DFT results

According to r2SCAN meta-GGA, rhombohedral ordered PbS₀.₅Se₀.₅ in R3̄m (R3̄m starting geometry) has an a of 4.297 Å, a cell parameter along the c axis of 21.04 Å, a density of 7.780 g/cm^3, an average nearest-neighbor distance of 3.020 Å and a minimum distance from Pb to any other atom of 3.001 Å.